We ran HSE06 on r2SCAN geometries on an In atom (bonded to 5 O; 3.02 Å from the defect) at an O vacancy (charge 0; the missing O was bonded to 2 In, 1 Ga and 1 Zn; nearest metals Zn at 1.5 Å, In at 1.9 Å, Ga at 2.1 Å, In at 3.0 Å and Ga at 3.6 Å) in amorphous InGaZnO4 (cooled at 3 K/ps) (remark: such values missed their lab check, which had only other elements; a learned potential made the glass; includes a lasting rearrangement of the glass; the sign means little, as η is near 1) and found that its indium-115 quadrupolar coupling C_Q is -313 MHz.